Simulation summary

crystal, case, functional, remark, result
free pair of neutral potassium and osmium atoms, "lowest electronic state found, relative to the separate atoms", scalar-relativistic r²SCAN, "not checked against measurements; lacks spin-orbit coupling, which matters here", interaction energy (1.6 Å apart) 8.915 eV; interaction energy (1.8 Å apart) 3.333 eV; interaction energy (2 Å apart) 1.157 eV; interaction energy (2.2 Å apart) -0.190 eV; interaction energy (2.4 Å apart) -0.959 eV
free pair of neutral calcium and mercury atoms, "lowest electronic state found, relative to the separate atoms", scalar-relativistic ωB97M-V, not checked against measurements, interaction energy (0.7 Å apart) 719.1 eV; interaction energy (0.8 Å apart) 429.8 eV; interaction energy (0.9 Å apart) 266.9 eV; interaction energy (1 Å apart) 171.7 eV; interaction energy (1.1 Å apart) 113.4 eV; interaction energy (1.2 Å apart) 76.31 eV
free pair of neutral technetium and cesium atoms, "lowest electronic state found, relative to the separate atoms", scalar-relativistic ωB97M-V, not checked against measurements, interaction energy (0.35 Å apart) 8862.9 eV; interaction energy (0.4 Å apart) 6116.2 eV; interaction energy (0.45 Å apart) 4414.9 eV; interaction energy (0.5 Å apart) 3281.4 eV; interaction energy (0.6 Å apart) 1873.9 eV; interaction energy (0.7 Å apart) 1086.3 eV
free pair of neutral nitrogen and zirconium atoms, "lowest electronic state found, relative to the separate atoms", scalar-relativistic MP2, not checked against measurements, interaction energy (0.7 Å apart) 201.6 eV; interaction energy (0.9 Å apart) 64.67 eV; interaction energy (1 Å apart) 34.50 eV; interaction energy (1.1 Å apart) 16.91 eV; interaction energy (1.2 Å apart) 6.507 eV; interaction energy (1.3 Å apart) 0.265 eV
"O–O pair (neutral atoms, isolated)", "lowest electronic state found, relative to the separate atoms", scalar-relativistic ωB97M-V, not checked against measurements, interaction energy (0.3 Å apart) 687.3 eV; interaction energy (0.35 Å apart) 479.9 eV; interaction energy (0.4 Å apart) 335.1 eV; interaction energy (0.45 Å apart) 233.8 eV; interaction energy (0.5 Å apart) 163.4 eV; interaction energy (0.6 Å apart) 79.52 eV
free pair of neutral beryllium and tellurium atoms, "lowest electronic state found, relative to the separate atoms", scalar-relativistic LDA, not checked against measurements, interaction energy (0.4 Å apart) 846.3 eV; interaction energy (0.45 Å apart) 629.4 eV; interaction energy (0.5 Å apart) 476.8 eV; interaction energy (0.6 Å apart) 279.0 eV; interaction energy (0.7 Å apart) 166.6 eV; interaction energy (0.8 Å apart) 102.7 eV
free pair of neutral neon and magnesium atoms, "lowest electronic state found, relative to the separate atoms", scalar-relativistic MP2, not checked against measurements, interaction energy (0.8 Å apart) 90.69 eV; interaction energy (0.9 Å apart) 54.60 eV; interaction energy (1 Å apart) 32.79 eV; interaction energy (1.1 Å apart) 19.89 eV; interaction energy (1.2 Å apart) 12.26 eV; interaction energy (1.3 Å apart) 7.726 eV
free pair of neutral hydrogen and tellurium atoms, "lowest electronic state found, relative to the separate atoms", scalar-relativistic LDA, not checked against measurements, interaction energy (1.2 Å apart) 0.292 eV; interaction energy (1.3 Å apart) -1.546 eV; interaction energy (1.4 Å apart) -2.629 eV
free pair of neutral carbon and bismuth atoms, "lowest electronic state found, relative to the separate atoms", scalar-relativistic r²SCAN, not checked against measurements, interaction energy (0.5 Å apart) 830.7 eV; interaction energy (0.6 Å apart) 471.9 eV; interaction energy (0.7 Å apart) 278.2 eV
an isolated pair of neutral C and Y atoms, "lowest electronic state found, relative to the separate atoms", scalar-relativistic Hartree-Fock, not checked against measurements, interaction energy (0.4 Å apart) 973.5 eV; interaction energy (0.45 Å apart) 706.3 eV; interaction energy (0.5 Å apart) 525.5 eV; interaction energy (0.6 Å apart) 308.4 eV; interaction energy (0.7 Å apart) 187.1 eV; interaction energy (0.8 Å apart) 112.7 eV
free pair of neutral arsenic and silver atoms, "lowest electronic state found, relative to the separate atoms", scalar-relativistic LDA, not checked against measurements; the basis may hold a barely bound electron too tightly, interaction energy (0.35 Å apart) 6363.5 eV
"Re–Re pair (neutral atoms, isolated)", "lowest electronic state found, relative to the separate atoms", scalar-relativistic PBE0, not checked against measurements, interaction energy (0.45 Å apart) 7413.9 eV; interaction energy (0.5 Å apart) 5211.8 eV; interaction energy (0.6 Å apart) 2627.2 eV; interaction energy (0.7 Å apart) 1422.8 eV; interaction energy (0.8 Å apart) 805.2 eV; interaction energy (0.9 Å apart) 467.4 eV
an isolated pair of neutral Be and Pd atoms, "lowest electronic state found, relative to the separate atoms", scalar-relativistic MP2, not checked against measurements, interaction energy (0.125 Å apart) 8472.5 eV; interaction energy (0.15 Å apart) 6138.9 eV; interaction energy (0.2 Å apart) 3622.3 eV; interaction energy (0.25 Å apart) 2337.9 eV; interaction energy (0.3 Å apart) 1554.2 eV; interaction energy (0.35 Å apart) 1058.4 eV
free pair of neutral tellurium and cesium atoms, "lowest electronic state found, relative to the separate atoms", scalar-relativistic LDA, not checked against measurements, interaction energy (0.35 Å apart) 10152.6 eV; interaction energy (0.4 Å apart) 7097.7 eV; interaction energy (0.45 Å apart) 5087.8 eV; interaction energy (0.5 Å apart) 3745.0 eV; interaction energy (0.6 Å apart) 2073.8 eV; interaction energy (0.7 Å apart) 1243.5 eV
free pair of neutral silicon and phosphorus atoms, "lowest electronic state found, relative to the separate atoms", scalar-relativistic r²SCAN, not checked against measurements, interaction energy (0.125 Å apart) 10663.8 eV; interaction energy (0.15 Å apart) 7827.9 eV; interaction energy (0.2 Å apart) 4563.3 eV; interaction energy (0.25 Å apart) 2867.3 eV; interaction energy (0.3 Å apart) 1924.2 eV; interaction energy (0.35 Å apart) 1370.2 eV
free pair of neutral carbon and gallium atoms, "lowest electronic state found, relative to the separate atoms", scalar-relativistic ωB97M-V, not checked against measurements, interaction energy (1.5 Å apart) 0.125 eV; interaction energy (1.6 Å apart) -1.384 eV
free pair of neutral neon and zinc atoms, "lowest electronic state found, relative to the separate atoms", scalar-relativistic ωB97M-V, not checked against measurements, interaction energy (0.45 Å apart) 807.6 eV; interaction energy (0.5 Å apart) 590.9 eV; interaction energy (0.6 Å apart) 337.5 eV; interaction energy (0.7 Å apart) 205.6 eV; interaction energy (0.8 Å apart) 129.0 eV; interaction energy (0.9 Å apart) 79.25 eV
free pair of neutral scandium and zinc atoms, "lowest electronic state found, relative to the separate atoms", scalar-relativistic r²SCAN, not checked against measurements, interaction energy (1.8 Å apart) 3.590 eV; interaction energy (2 Å apart) 1.452 eV; interaction energy (2.2 Å apart) 0.391 eV; interaction energy (2.4 Å apart) -0.078 eV; interaction energy (2.6 Å apart) -0.227 eV
free pair of neutral helium and antimony atoms, "lowest electronic state found, relative to the separate atoms", scalar-relativistic r²SCAN, not checked against measurements, interaction energy (1.4 Å apart) 5.146 eV; interaction energy (1.5 Å apart) 3.870 eV; interaction energy (1.6 Å apart) 3.062 eV; interaction energy (1.8 Å apart) 2.219 eV; interaction energy (2 Å apart) 1.424 eV; interaction energy (2.2 Å apart) 0.827 eV
free pair of neutral krypton and xenon atoms, "lowest electronic state found, relative to the separate atoms", scalar-relativistic Hartree-Fock, the same calculation in r2SCAN missed its lab check on noble gases' repulsion below 80 eV, interaction energy (2.2 Å apart) 7.972 eV; interaction energy (2.4 Å apart) 4.595 eV; interaction energy (2.6 Å apart) 2.615 eV; interaction energy (2.8 Å apart) 1.471 eV; interaction energy (3 Å apart) 0.818 eV; interaction energy (3.25 Å apart) 0.388 eV
free pair of neutral yttrium and xenon atoms, "lowest electronic state found, relative to the separate atoms", scalar-relativistic Hartree-Fock, not checked against measurements, interaction energy (1.4 Å apart) 72.84 eV; interaction energy (1.5 Å apart) 53.07 eV; interaction energy (1.6 Å apart) 38.80 eV; interaction energy (1.8 Å apart) 20.81 eV; interaction energy (2 Å apart) 11.26 eV; interaction energy (2.2 Å apart) 6.167 eV
an isolated pair of neutral N and Mg atoms, "lowest electronic state found, relative to the separate atoms", scalar-relativistic CCSD(T), not checked against measurements, interaction energy (1.4 Å apart) 4.193 eV; interaction energy (1.5 Å apart) 2.202 eV; interaction energy (1.6 Å apart) 1.006 eV; interaction energy (1.8 Å apart) -0.029 eV; interaction energy (2 Å apart) -0.441 eV
free pair of neutral calcium and tantalum atoms, "lowest electronic state found, relative to the separate atoms", scalar-relativistic Hartree-Fock, "not checked against measurements; lacks spin-orbit coupling, which matters here", interaction energy (1 Å apart) 149.8 eV; interaction energy (1.1 Å apart) 98.29 eV; interaction energy (1.2 Å apart) 66.27 eV; interaction energy (1.3 Å apart) 45.06 eV; interaction energy (1.4 Å apart) 30.76 eV; interaction energy (1.5 Å apart) 21.15 eV
free pair of neutral potassium and nickel atoms, "lowest electronic state found, relative to the separate atoms", scalar-relativistic Hartree-Fock, not checked against measurements, interaction energy (1.8 Å apart) 5.610 eV; interaction energy (2 Å apart) 3.871 eV; interaction energy (2.2 Å apart) 2.838 eV